Calculated properties

Formula  Space group  Case  Method  Remark  Result
two H trapped at one O vacancy in amorphous In–Ga–Zn–O with an In:Ga:Zn cation ratio of 2:1:1  -  per-site values, averaged  DFT-r2SCAN  a learned potential made the glass; not checked against measurements  lowest single-jump barrier, M–H → M′–H, charge 0 0.54 eV; lowest single-step barrier from two metal-bound H atoms to one metal-bound H and a hydroxyl in charge state 0 0.93 eV
interstitial H in amorphous In-Ga-Zn oxide (In:Ga:Zn = 10:1:1)  -  mean over samples  DFT-r2SCAN  a learned potential made the glass; not checked against measurements; the RPA puts such levels lower in energy; some of its traps are shallow in r2SCAN, and may ionise in a larger cell  +1/-1 transition level depth below the conduction band edge, from the global-minimum site of each charge state -1.20 eV
gas-phase dissociative electron attachment e⁻ + Nb(OMe)2 → Nb(OMe)⁻ + OCH3  -  -  r²SCAN-D4//ωB97X-D3(BJ)  not checked against measurements  thermochemical threshold Eth(0 K) 4.48 eV
CuAu-type In0.5Ga0.5As  -  point defect C(As), In and Ga in alternate (001) planes (the real alloy is mostly random), charge -1, C2v symmetry, local vibrational mode: the 3rd highest of 3  RPBE at r²SCAN's lattice  -  harmonic wavenumber for a supercell of 64 lattice sites with single-k-point sampling 497 cm-1
a single Cu adatom at an A step (with a square microfacet), with Ti in every second site of its edge, of Cu(111)  -  -  transition-state theory on RPBE with PBEsol's prefactor  the same calculation in r2SCAN+rVV10 missed its lab check on barriers; the added element's arrangement is assumed  hopping rate per path along the step edge, at its foot, at 25 °C 1.1e+07 s⁻¹; hopping rate per path along the step edge, at its foot, at 100 °C 1.4e+08 s⁻¹; hopping rate per path along the step edge, at its foot, at 250 °C 2.5e+09 s⁻¹; hopping rate per path along the step edge, at its foot, at 400 °C 1.3e+10 s⁻¹
β-Si3N4 (0001) facet functionalized with NH2 at 6.0/nm² and NH at 6.0/nm²  -  N atom (in BClH2N; bonded to 2 H and B; donating an H bond to N) of the adsorbed product of the step N-BCl2* + NH3 → N-BCl(NH2)* + HCl (earlier: BCl3 binds at N-H and loses Cl as HCl), coverage = 0.67/nm2  r²SCAN+rVV10  the product may have lower forms  distance from N to its nearest bonded H neighbour 1.00 Å; longest N–H bond 1.02 Å; length of the N–B bond 1.40 Å; H···acceptor distance of the hydrogen bond donated to N 2.10 Å; Δz above the uppermost heavy atom of the adsorbate-free surface 1.9 Å
AlMe3 adsorbed on amorphous Si2N2O with 1.7 NH2, 3.4 OH and 3.4 NH per nm²  -  molecular adsorbate, areal density 0.85 nm⁻²  ωB97M-V//r²SCAN+rVV10  not checked against measurements; one small patch, and a learned potential made the glass; the surface is metastable, as it has a lower form  adsorption energy relative to half a TMA dimer in the gas phase -0.89 eV
reaction Ti(CH3CH(CH2)CH3)CpCl2* + H* → TiCpCl2* + CH3CH(CH3)CH3* on Al-terminated γ-TiAl(110)  -  -  rev-vdW-DF2  this method puts whole depositions too far uphill  ΔEr (each adsorbed species calculated separately) -0.86 eV
the reaction RuO(OH)* → RuO* + OH* on Al-terminated RuAl(100)  -  -  optB88-vdW//rev-vdW-DF2  the same calculation in rev-vdW-DF2 missed its lab check  activation energy from the adsorbed reactant 0.52 eV
Cu2O(100) with 5.6 bridging OH per nm² (a model of copper's native oxide)  -  reaction [C4H10O3P]* + Ru(tmm)(CO)3 → [C4H10O3P]Ru(tmm)(CO)2* + CO (Ru(tmm)(CO)3 = tricarbonyl(trimethylenemethane)ruthenium) at a full inhibitor layer of butylphosphonic acid (bound by BuPO3H2 + OH* → PC4H10O3* + H2O; 5.6 per nm²), less one molecule per cell,, 1.43 nm² cell  optB88-vdW//r²SCAN+rVV10  not checked against measurements; from a constrained structure, not a true saddle; other bonds change too; the reference layer relaxed to a lower form  ΔE‡ relative to the separated reactants 3.86 eV; barrier height measured from the adsorbed state 4.68 eV
gas-phase dissociation Se(SMe)2 → Se(SMe) + SMe  -  -  r²SCAN-D4//ωB97X-D3(BJ)  not checked against measurements  BDE at 0 K 2.02 eV
N on O's site in amorphous InGaZnO4  -  at an O site originally bonded to Ga at 1.91 Å, In at 2.14 Å, In at 2.26 Å, In at 2.33 Å  DFT-HSE06  a learned potential made the glass; not checked against measurements, and a related check on crystals missed; a single hole may be bound too weakly; one site in one model  (0/+) defect level below the bottom of the conduction band 1.39 eV; (-/0) defect level below the bottom of the conduction band 0.92 eV; (0/+) defect level above the top of the valence band 1.09 eV; (-/0) defect level above the top of the valence band 1.55 eV
otherwise H-covered Si(001)-2×1  -  cell's unreacted Si-H bonds (14, held in place) around the step GeH3* → GeH* + H2(g) (at the two atoms of one dimer (Ge-GeH3 and Ge-H)), 2.4 nm² cell  PBEsol Born charges  not checked against measurements; the product may have lower forms; rough, from few k-points  combined infrared band strength of their stretches following the step, for polarisation normal to the surface 167 km/mol
amorphous HfO2 with 6.7 OH per nm²  -  GeH4 adsorbed, 1.19 nm² cell  transition-state theory on rev-vdW-DF2//r²SCAN+rVV10  not checked against measurements; one patch of a glass that a learned potential made  Arrhenius Ea for molecular desorption at 250 °C 0.20 eV; common logarithm of k_des in s⁻¹ for the molecularly adsorbed species leaving intact at 150 °C 11.5; common logarithm of k_des in s⁻¹ for the molecularly adsorbed species leaving intact at 250 °C 12.0; common logarithm of k_des in s⁻¹ for the molecularly adsorbed species leaving intact at 350 °C 12.3; common logarithm of k_des in s⁻¹ for the molecularly adsorbed species leaving intact at 450 °C 12.5
the reaction 86 TiAl(s) + [Al(N(CH3)2)3]2(g) → 44 TiAl2(s) + 6 Ti2N(s) + 18 TiH2(s) + 12 TiC(s)  -  -  RPBE//rev-vdW-DF2  this method missed its lab check, putting depositions too far uphill  reaction energy (electronic) -40.90 eV; reaction free energy at 200 °C with each gas at 1 bar -39.25 eV; reaction free energy at 300 °C with each gas at 1 bar -38.27 eV; reaction free energy at 400 °C with each gas at 1 bar -37.35 eV
CH2CC* + O* -> CHCC* + OH* on Rh (211)  -  -  r²SCAN+rVV10//rev-vdW-DF2  the same calculation in rev-vdW-DF2 missed its lab check; the slab's lower magnetic state isn't used  barrier height from the separately adsorbed reactants 1.32 eV
Al on N's site in a stack of amorphous HfO2 and amorphous SiO2 between TiN(001) electrodes with 1.7 more O per nm²  -  2.3 Å from the electrode's outer plane at interface 1 (with the amorphous HfO2), at a site bonded to 5 Ti, 8.6×10¹³ per cm²  DFT-PBEsol  one site in one model; the defect moves or rebonds away from this site; includes another atom's leaving its site; includes a wider rearrangement of the stack; not checked against measurements  formation energy at the electrode's Fermi level (against fcc Al and N2 molecules) 2.96 eV
ligand detachment step on Al3Ti(110) with Al termination (Ti(CH3C(CH2)CH3)F3* → TiF3* + CH3C(CH2)CH3*)  -  -  r²SCAN+rVV10//rev-vdW-DF2  this method puts whole depositions too far uphill; may include the slab's own magnetism  ΔEr (each adsorbed species calculated separately) 0.40 eV
amorphous multicomponent oxide with In, Ga and Zn cations in a mole ratio of 1:3:2  -  Ga atom (neighbours O at 1.80, 1.85, 1.85 and 1.88 Å; nearest metal In at 3.03 Å; 2.51 Å from the defect) at interstitial H (charge 0; as H on metal; nearest metals Zn at 1.6 Å, Ga at 2.5 Å, Zn at 2.8 Å, Ga at 3.0 Å and In at 3.2 Å)  HSE06 on r²SCAN geometries  a learned potential made the glass; the structure isn't a minimum in HSE06; this method's Ga and In couplings were 30 to 70% too small in two measured radicals; the isotropic part lacks core polarization; this form is never the stable one in HSE06  ⁶⁹Ga isotropic HFC constant -20.1 MHz; smallest-magnitude principal value of the ⁶⁹Ga hyperfine tensor -19.5 MHz; ⁶⁹Ga hyperfine coupling Ayy (intermediate-magnitude principal value) -20.4 MHz; ⁶⁹Ga hyperfine tensor eigenvalue of greatest magnitude -20.5 MHz
polar orthorhombic HfO2 (space group 29) with cation-site Ca at 3.12% and compensating O vacancies on 1.56% of the O sublattice  -  biaxially strained (-2%) (001) film, one Hf31CaO63 special quasi-random supercell, monodomain state, direction 1 the long axis and direction 3 the polar axis, with P measured from fluorite  r²SCAN+rVV10  not checked against measurements  elastic constant C44 98 GPa; elastic constant C55 101 GPa; elastic constant C66 144 GPa
the gas-phase ion-pair formation e⁻ + InBr3(OMe2) → InBr2(OMe2)⁺ + Br⁻ + e⁻  -  -  ωB97M-V//ωB97X-D3(BJ)  not checked against measurements  thermochemical threshold Eth(0 K) 6.89 eV
amorphous multicomponent oxide with In, Ga and Zn cations in a mole ratio of 5:1:6  -  Zn atom (bonded to 5 O; to 4 O without the defect; 2.54 Å from the defect) at interstitial H (charge -1; as a hydroxyl; nearest metals Zn at 2.4 Å, Zn at 2.5 Å, Zn at 2.5 Å, Ga at 2.7 Å and In at 2.8 Å)  DFT-r2SCAN  such values missed their lab check; a learned potential made the glass; it may ionize in a larger cell; metals trap two of the electrons, and in HSE06 such forms are almost never as stable as charge +1; includes a lasting rearrangement of the glass; the sign means little, as η is near 1  ⁶⁷Zn NQCC (C_Q) -19.1 MHz; quadrupolar asymmetry parameter ηQ 0.98
the reaction Mo((CH3)3CN)2* → Mo(CH3C(CH2)(CH3)N)((CH3)3CN)* + H* on Mo/N-terminated β-Mo2N(001)  -  -  RPBE//rev-vdW-DF2  the program warned about an electronic state  activation energy from the adsorbed reactant 1.00 eV
eighth transition state in the aqueous cleavage of the Si-N bond of SiF3-NHSiH3 (a cluster model of silicon nitride) by water (helped by H2PO4⁻)  -  3 further explicit waters, etchant at 1 mol/L, associative path; at this point: Si-N breaks  ωB97M-V/SMD//B3LYP-D4  -  bond order (Wiberg) of the Si–N linkage to the departing fragment 0.03; IAO partial charge of the central Si 2.00 e; leaving-nitrogen IAO charge -1.03 e
gas-phase dissociation Ta(NtBu)H2⁺ → TaH2⁺ + NtBu  -  -  ωB97M-V//ωB97X-D3(BJ)  not checked against measurements  E_diss at 0 K 6.65 eV
GeCl4 on θ = 0.25 ML O (fcc hollows, 2×2) on Ir(111)  -  molecular adsorbate, areal density 0.98 nm⁻²  rev-vdW-DF2  at best metastable, as a reacted form is lower in r2SCAN+rVV10  shortest Cl-Ir bond length between adsorbate and surface 2.39 Å
dissociation of adsorbed HCO into CH* and O* on Si-terminated C54 TiSi2(111)  -  -  harmonic transition-state theory on optB88-vdW//rev-vdW-DF2  the same calculation in rev-vdW-DF2 missed its lab check on barriers; the surface itself rearranges; no saddle, as the path falls straight to the products  log10(kf/s⁻¹) at 200 °C 8.5; log10(kf/s⁻¹) at 300 °C 9.2; log10(kf/s⁻¹) at 400 °C 9.8; 300 °C reverse rate constant per site at unit coverages, log10(k/s⁻¹) -2.9
gaseous bis(tert-butylimido)bis(dimethylamido)tungsten (W(NtBu)2(NMe2)2)  -  W atom (bonded to 4 N), molecule in vacuo  PBEsol ΔSCF on r²SCAN+rVV10 geometries  its lab check passed, but lacked some of these elements; its calibration, in a metal, may not carry over; less sure for a transition metal in a compound  EB(W 4f7/2) (E_vac = 0, calibrated to one experimental line) 37.87 eV
reaction Ta((CH3)3CN)(N(CH3)2)3(g) + 3 Al(CH3)3(g) → Al3Ta(s) + CH3C(CH2)CH3(g) + 3 CH3NCH2(g) + 4 C2H4(g) + HCN(g) + 7 H2(g)  -  -  r²SCAN+rVV10//rev-vdW-DF2  this method missed its lab check, putting depositions too far uphill  reaction energy (electronic) 11.34 eV; reaction free energy at 200 °C with each gas at 1 bar 2.88 eV; reaction free energy at 300 °C with each gas at 1 bar 1.43 eV; reaction free energy at 400 °C with each gas at 1 bar -0.02 eV
transition state of the gas-phase oxidative addition Ir(EtCp) + NH3 → IrH(EtCp)(NH2)  -  triplet pathway  ωB97X-D3(BJ)  -  N-H distance (breaking bond) 1.40 Å; Mayer bond order of the breaking N–H bond 0.40; interatomic distance R(Ir-N) of the incipient bond 2.02 Å; Ir–N Mayer bond order (forming bond) 0.72; interatomic distance R(Ir-H) of the incipient bond 1.69 Å; Ir–H Mayer bond order (forming bond) 0.59
surface reaction N2H4(ads) → 2 NH2(ads) on Ru(0001) with NH preadsorbed at a coverage of 5.9 nm⁻²  -  simulation cell of 1.02 nm² in the surface plane  optB88-vdW//rev-vdW-DF2  not checked against measurements; the layer rearranges into a lower form than its reference  ΔEr (each adsorbed species calculated separately) -1.76 eV
ordered Hf0.5Zr0.5O2  P-1, #2  point defect Ge(Hf), alloy with an ordered atomic arrangement  r²SCAN with HSE06 band edges  the host's gap may be too narrow; the carriers probably lie mostly on the host's atoms  (2-/0) defect level above the top of the valence band 3.73 eV; (2-/0) defect level below the bottom of the conduction band 1.65 eV